Calculated properties

| Compound | Case | Functional | Remark | Segregation energy from its most stable site in bulk Cu (negative if bound) (most stable site) [eV] |
|---|---|---|---|---|
| fcc Cu Σ3(112)[1-10] symmetric tilt GB with Si solute | solute coverage 1.6 atoms/nm² | RPBE | the same calculation in r2SCAN missed its lab check | -0.16 |